Calculated properties

Compound & Symmetry & Case & Functional & Remark & Result \\
\hline
PtCu2Al3 & Cmmm & - & DFT (LDA) & doubtful: it includes the strain energy of another functional's geometry & formation energy -0.5 eV/atom \\
Si5C & P3m1 & at 6 GPa & hybrid DFT (HSE06) & - & calculated Eg 0.0 eV \\